DFT results

At the MACE-MPA-0 (machine-learned potential) level, Ni substituting for Ru in La5Ru2Au [Fmmm] (1 in 8) shows an energy of substitution of 0.20 eV.
According to DFT-PBEsol, the point defect S_F (next to 1 Zn) in francium zinc fluoride Fr2ZnF4 [#139] (site fraction 1/20) has an energy of substitution of 5.15 eV.
At the PET-MAD-S 1.6 (machine-learned potential) level, Se substituting for Po in Pb2Bi2S3Po2 [P-3m1] (1 in 8) (remark: doubtful: it includes the strain energy of another functional's geometry) shows an energy of substitution of -0.55 eV.
At the DFT-PBEsol level, the point defect Bi_Te in RhGeTe [#61] (site fraction 1/8) shows an energy of substitution of 0.98 eV.
According to DFT-PBEsol, the point defect Ag_Pb (3-fold site) in tetragonal lead(II,IV) oxide (site fraction 1/12) has an energy of substitution of 3.00 eV.
According to DFT (r2SCAN), the point defect Te_S (next to 2 Hf and 1 Zr) in a sheet of HfZrS2Se2 (site fraction 1/12) has an energy of substitution of 1.24 eV.
According to DFT-PBEsol, Cu substituting for Ag (10-fold site) in Ba5Ag3 [Fmmm] (1 in 12) has an energy of substitution of 0.82 eV.
According to optB88-vdW, Ga substituting for Sn in SnPtSe4 [P-3m1] (1 in 4) has an energy of substitution of -0.17 eV.
At the DFT (r2SCAN) level, Ge substituting for V in Zn3V2O8 [Cmce] (1 in 4) shows an energy of substitution of 5.01 eV.
According to SevenNet-0 (machine-learned potential), the point defect Hf_In (site 2 of 3) in ZnIn3AsSe4 [#1] (site fraction 1/12) has an energy of substitution of -1.03 eV.
According to MACE-MPA-0 (machine-learned potential), the point defect Sb_Hg in mercury rhodium fluoride HgRhF6 [#148] (site fraction 1/4) has an energy of substitution of -3.50 eV.
At the r²SCAN-L level, the point defect Nb_Ta in titanium tantalum germanide TiTaGe [#139] (site fraction 1/10) (remark: doubtful: it includes the strain energy of another functional's geometry) shows an energy of substitution of -0.19 eV.
According to hybrid DFT (HSE06), the point defect Al_Hg in K2HgSiTe4 [#121] (site fraction 1/4) (remark: doubtful: it includes the strain energy of another functional's geometry) has an energy of substitution of -0.12 eV.
At the MACE-MPA-0 (machine-learned potential) level, the point defect Au_Rh in Ru2RhAl3 intermetallic [#123] (site fraction 1/4) shows an energy of substitution of 1.21 eV.
At the mBEEF level, the point defect Ge_Nb in A15 Nb3Pt [#223] (site fraction 1/24) (remark: doubtful: it includes the strain energy of another functional's geometry) shows an energy of substitution of -0.08 eV.
According to HSE06+D3(BJ), N substituting for O (next to 1 Se and 2 V) in H2VSeO5 [P-1] (1 in 20) (remark: doubtful: it includes the strain energy of another functional's geometry) has an energy of substitution of 4.04 eV.
At the rVV10 level, the point defect H_O (site 3 of 3) in tantalum chromium oxide Ta2Cr2O11 [#166] (site fraction 1/22) shows an energy of substitution of 3.24 eV.
According to PET-OMat-S (machine-learned potential), the point defect Si_Ge (3-fold site) in lanthanum cobalt germanide La3Co2Ge4 [#12] (site fraction 1/12) has an energy of substitution of -0.10 eV.
At the DFT (r2SCAN) level, the point defect Cl_B in lanthanum platinum zinc boride La3Pt9ZnB2 [#164] (site fraction 1/4) shows an energy of substitution of 0.79 eV.
At the DFT (r2SCAN) level, F substituting for S in Ti4C2SSe [P-6m2] (1 in 4) shows an energy of substitution of -0.75 eV.
According to rVV10, Zn substituting for Nb in 1T-NbS2 [P-3m1] (1 in 9) has an energy of substitution of 2.48 eV.
At the DFT (r2SCAN) level, the point defect Br_Se in cesium cobalt selenide CsCo2Se2 [#139] (site fraction 1/10) (remark: doubtful) shows an energy of substitution of 0.04 eV.
At the DFT-PBEsol level, the point defect La_Ca (14-fold site) in Ca3Pd2 intermetallic [#148] (site fraction 1/18) shows an energy of substitution of -0.17 eV.
According to MACE-MPA-0 (machine-learned potential), the point defect Mo_Zr (next to 2 In and 10 Zr) in Zr5In intermetallic [#189] (site fraction 1/30) has an energy of substitution of 0.70 eV.